Computed values

Formula; Symmetry; System; Theory; Remark; Result
native oxide of molybdenum, modeled as amorphous MoO3 with 4.1 OH per nm²; -; reaction O-H* + HfCp(OMe)3 → O-Hf(C5H5)(OMe)2* + MeOH (HfCp(OMe)3 = (cyclopentadienyl)trimethoxohafnium), 1.46 nm² supercell, gas pressure 10 Pa; transition-state theory on r2SCAN+rVV10; "this method missed its lab check on sticking probabilities; an upper limit; from a constrained structure, not a true saddle; includes a rearrangement of the surface; one patch of a glass that a learned potential made; with estimated vibrations"; "activation energy of the reaction from the adsorbed state, from the local Arrhenius slope at 250 °C 0.88 eV; log10 of the pre-exponential factor for the reaction from the adsorbed state in s⁻¹ at 250 °C 13.6; common logarithm of the forward reaction rate coefficient (per second, from the adsorbed state) at 250 °C 5.2"
pristine TiN(100); -; "reaction RuO4 → RuO3* + O* at a full inhibitor layer of ethanol (bound by EtOH → C2H5O* + ½ H2; 6.7 per nm²), 1.78 nm² surface unit cell"; rev-vdW-DF2//r2SCAN+rVV10; "not checked against measurements; a higher saddle may lie on the way; a surface atom is drawn up, over an unknown barrier; from a constrained structure, not a true saddle"; "TS energy relative to separated reactants -1.89 eV; ΔE_TS, inhibited minus uninhibited surface, each at its best site 3.72 eV"
single gas-phase pair of neutral Ne and Mn atoms; -; energetically lowest electronic state obtained; scalar-relativistic r2SCAN; -; "highest occupied molecular orbital energy at a separation of 0.125 Å -6.06 eV; highest occupied molecular orbital energy at a separation of 0.15 Å -6.16 eV; highest occupied molecular orbital energy at a separation of 0.2 Å -5.40 eV; highest occupied molecular orbital energy at a separation of 0.25 Å -4.83 eV; highest occupied molecular orbital energy at a separation of 0.3 Å -4.52 eV; highest occupied molecular orbital energy at a separation of 0.35 Å -4.01 eV"
amorphous form of InGaZnO4; -; O atom (neighbours Ga at 1.85 Å (which has 4 O), Ga at 1.93 Å (5 O), In at 2.09 Å (4 O)), sample 7, generated by quenching, no defect introduced, smeared by 1 eV, energy axis anchored to the peak position measured for ZnO; r2SCAN with half a core hole; "not checked against measurements; a learned potential made the glass"; "O K-edge absorption cross section at the 1st of 2 peaks 1.15 Mb; cross section at the 2nd of 2 maxima in the O K-edge NEXAFS 0.45 Mb"
single gas-phase pair of neutral Be and Cs atoms; -; lowest state found, E(AB) − E(A) − E(B); scalar-relativistic PBE0; not checked against measurements; "V(r = 0.4 Å) 905.3 eV; V(r = 0.45 Å) 679.7 eV; V(r = 0.5 Å) 518.5 eV; V(r = 0.6 Å) 310.1 eV; V(r = 0.7 Å) 193.2 eV; V(r = 0.8 Å) 126.7 eV"
polar orthorhombic (Pca21) ZrO2 with Sc on 6.25% of the cation sites and Nb on 6.25% of the cation sites; -; stress-free, one quasi-random Zr28Sc2Nb2O64 cell, uniform polarization reversal through the tetragonal structure; r2SCAN+rVV10; "this method missed its lab check; real films switch at far lower fields"; "intrinsic E_c from the steepest slope of the path (forward) 9.9 MV/cm; intrinsic coercive field from the maximum slope of the switching path, backward 10.3 MV/cm"
Ta substituting for W adjacent to V_S in free-standing monolayer 2H-WS2; -; -; dielectric-dependent range-separated hybrid r2SCAN; "a charge is only barely stable; such values missed their lab check"; "donor level (+/0) above E_v 0.05 eV; donor level (+/0) below E_c 2.87 eV; vacuum-referenced (+1/0) charge transition level -6.38 eV"
Cu; No. 225; (111) cleavage with La replacing Cu atoms at the fracture plane, lanthanum sheet concentration 4.52/nm², equivalent to 1 in every 4 primitive planar cells, neutral supercell, split at an interlayer distance of 2.06 Å; r2SCAN meta-GGA; "this method missed its lab check; the guests by themselves already part the crystal"; "change in relaxed ideal work of fracture per La atom (energy at the new surface minus that in the bulk, negative if embrittling) -2.21 eV; relative change in relaxed W_sep vs. the pure crystal -51.0 %"